Calculated properties

r²SCAN+D3(BJ) run on PtSe4 in P2_1/c finished: DOS within ~0.2 eV of E_F = 0.259 states/eV per atom
HSE12+SOC run on ScZr2In3 in Cmmm, (1 0 0) surface, d_slab = 6.6 Å finished: DOS within ~0.2 eV of E_F = 0.679 states/eV per atom
HSE06 hybrid DFT run on Mg4Pd2Ag3 in P-3m1, (10-10) surface, d_slab = 11.7 Å finished: DOS within ~0.2 eV of E_F = 0.330 states/eV per atom
r²SCAN+SOC run on Y3Cu4Si2 in C2/m, (001) surface, 7.7 Å film finished: DOS within ~0.2 eV of E_F = 0.472 states/eV per atom
r2SCAN meta-GGA run on ordered Hf0.5Zr1.5N in Amm2, (0 1 0) surface, d_slab = 15.2 Å finished: DOS within ~0.2 eV of E_F = 0.580 states/eV per atom
vdW-DF-cx run on Ni2HfSi in Pmma, (0 0 1) surface, d_slab = 6.0 Å finished: DOS within ~0.2 eV of E_F = 0.866 states/eV per atom
OFR2 run on Ni3Cu7 in C2/m finished: DOS within ~0.2 eV of E_F = 0.624 states/eV per atom
HSE06 hybrid DFT run on Co in P6/mmm, (0001) surface, d_slab = 4.0 Å (remark: doubtful: the run may have ended in a false, metastable or unconverged electronic or spin state) finished: DOS within ~0.2 eV of E_F = 0.221 states/eV per atom, spin polarisation in the vicinity of the Fermi level = 13.45 %, maximum local spin moment = 2.107 μ_B
r²SCAN+SOC run on Pd7Cu5 in C2/m, (1 0 0) surface, d_slab = 3.6 Å (remark: doubtful) finished: DOS within ~0.2 eV of E_F = 1.138 states/eV per atom
DFT (PBEsol) run on Sc3AsTe in P2_1/m, (1 0 0) surface, d_slab = 6.4 Å finished: DOS within ~0.2 eV of E_F = 1.342 states/eV per atom
SCAN+rVV10 run on CaCu2Si in R-3m, (10-10) surface, d_slab = 5.9 Å finished: DOS within ~0.2 eV of E_F = 0.470 states/eV per atom
DFT (PBEsol) run on Ni3GeSi2 in P2_1/m, (1 0 0) surface, d_slab = 11.4 Å finished: DOS within ~0.2 eV of E_F = 0.361 states/eV per atom
HISS run on Ba4Mg3Ag in P4/mmm, (1 1 0) surface, d_slab = 11.9 Å finished: DOS within ~0.2 eV of E_F = 0.815 states/eV per atom
BEEF-vdW run on NbNi2Sn, (110)-oriented film, roughly 11 Å in thickness, outermost Sn sites occupied by Al finished: DOS within ~0.2 eV of E_F = 0.706 states/eV per atom
DFT-LDA run on ZrPtZn2 in F-43m finished: DOS within ~0.2 eV of E_F = 0.417 states/eV per atom, ⟨v_F⟩ = 3.536 10⁵ m/s
r2SCAN meta-GGA run on GePbC in P-3m1 finished: DOS within ~0.2 eV of E_F = 0.148 states/eV per atom
HSE06 hybrid DFT run on ScHfRuCo in F-43m, (1 1 0) surface, d_slab = 8.9 Å finished: DOS within ~0.2 eV of E_F = 0.523 states/eV per atom
DFT-LDA run on TaPtSe2Te2 in Pm, two-dimensional crystal, 2-layer (remark: doubtful: the average over energy may be far from the value at the Fermi level itself, and can even change the other way) finished: DOS within ~0.2 eV of E_F = 0.584 states/eV per atom
HSE12s run on V2MnPd8, (100)-oriented film, slab thickness of about 13 Å, surface indexed in the ordered cell finished: DOS within ~0.2 eV of E_F = 0.256 states/eV per atom, spin polarisation in the vicinity of the Fermi level = 3.94 %, maximum local spin moment = 4.584 μ_B
DFT-LDA run on TaWMo2 in Immm, (100) surface, 11.1 Å film finished: DOS within ~0.2 eV of E_F = 0.855 states/eV per atom
WC run on NiAu2In, (100)-oriented film, film thickness ca. 8 Å, Miller indices {110} referred to the underlying tetragonal lattice (remark: doubtful) finished: DOS within ~0.2 eV of E_F = 0.555 states/eV per atom
r²SCAN+SOC run on β-Nb2C in P-31m, (11-20) surface, 10.8 Å film finished: DOS within ~0.2 eV of E_F = 0.600 states/eV per atom
r2SCAN meta-GGA run on Ti5Co4Cu in P4/mmm, (1 1 0) surface, d_slab = 4.1 Å (remark: doubtful) finished: DOS within ~0.2 eV of E_F = 0.687 states/eV per atom, spin polarisation in the vicinity of the Fermi level = 3.02 %, maximum local spin moment = 1.139 μ_B
DFT-LDA run on VMo4Si3 in I4/mcm, (1 0 1) surface, d_slab = 10.7 Å finished: DOS within ~0.2 eV of E_F = 0.841 states/eV per atom
DFT (PBEsol) run on Ba2AgSi, (11-20)-oriented film, film thickness ~9 Å, plane indexed on the ordered lattice, Cu replacing the outermost Ag atoms finished: DOS within ~0.2 eV of E_F = 0.715 states/eV per atom, spin polarisation in the vicinity of the Fermi level = 9.60 %, maximum local spin moment = 0.015 μ_B
r²SCAN+SOC run on PtCu2, (001) film, about 11 Å thick finished: DOS within ~0.2 eV of E_F = 0.474 states/eV per atom
TM run on Rh2AgSn4 in R-3m, (10-11) surface, d_slab = 7.3 Å finished: DOS within ~0.2 eV of E_F = 0.523 states/eV per atom
r²SCAN+D3(BJ) run on Mg3CuAl3Ge2 in P-62m finished: DOS within ~0.2 eV of E_F = 0.280 states/eV per atom
DFT (PBEsol) run on WV2O6 in P4_2/mnm, (0 0 1) surface, d_slab = 8.6 Å finished: DOS within ~0.2 eV of E_F = 0.562 states/eV per atom, spin polarisation in the vicinity of the Fermi level = 76.64 %, maximum local spin moment = 1.348 μ_B
r²SCAN+SOC run on Ba2Zn in I4/mmm finished: DOS within ~0.2 eV of E_F = 0.994 states/eV per atom, ⟨v_F⟩ = 4.208 10⁵ m/s
r²SCAN+rVV10 run on Ir4Co5 in I4/mmm, (110) surface, 11.0 Å film finished: DOS within ~0.2 eV of E_F = 1.091 states/eV per atom, spin polarisation in the vicinity of the Fermi level = -23.73 %, maximum local spin moment = 2.112 μ_B
WC run on Ti3Ge in Cmcm, (1 0 0) surface, d_slab = 9.0 Å finished: DOS within ~0.2 eV of E_F = 1.256 states/eV per atom